{"formula": "Mn3Fe2Si3", "sg": "P63/mcm", "case": "(0001) surface, ending in half a plane of Fe over Mn3Si3", "xc": "DFT-r2SCAN", "tensile surface stress averaged over directions [N/m]": 1.5}
{"formula": "ordered AgGaTe1.5Se0.5", "sg": "C2", "case": "Ga_Ag, at the chemical potential limit most favorable to the defect", "xc": "r²SCAN+rVV10 with HSE06 band edges", "remark": "further charges may be stable", "formation energy with Fermi level in mid gap [eV]": 1.43}
{"formula": "HfPd4Sb4Ti2", "sg": "I-42m", "case": "(101) surface plane, top layer Sb, then Pd, from the bulk band edges", "xc": "DFT-r2SCAN", "electron affinity [eV]": 4.16}
{"formula": "O5V2", "sg": "Pnma", "case": "S_O, multiplicity 4, Wyckoff letter c, fractional position 0.29, 0.25, 0.88", "xc": "r²SCAN+rVV10 with HSE06 band edges", "remark": "further charges may be stable", "zero phonon line (electron capture at charge +1) [eV]": 1.80, "relaxation energy (electron capture at charge +1) [eV]": 0.94, "mean phonon energy (electron capture at charge +1) [meV]": 59, "lower bound on the Huang Rhys factor (electron capture at charge +1)": 16.0, "classical barrier to nonradiative capture (electron capture at charge +1) [eV]": 0.20, "emission peak if radiative (electron capture at charge +1) [eV]": 0.86}
{"formula": "LaPt", "sg": "Cmcm", "case": "(110) surface plane, top layer La, then Pt", "xc": "DFT-r2SCAN", "surface energy [J/m²]": 1.16}
{"formula": "CrFeMgO4", "sg": "Imma", "case": "(110) surface plane, top layer a half-occupied layer of Mg, then 2 O", "xc": "r²SCAN+U", "mean surface energy [J/m²]": 1.39, "filled surface states above valence top [eV]": 0.19, "mean tensile surface stress averaged over directions [N/m]": 1.7}
{"formula": "ClGdH2", "sg": "R-3m", "xc": "DFT-HSE06", "calculated layer band gap [eV]": 2.55}
{"formula": "GeHf3O8", "sg": "P-43m", "case": "(100) surface plane, top layer 2 O, then HfGe, from the bulk band edges", "xc": "DFT-HSE06", "ionization potential [eV]": 8.72}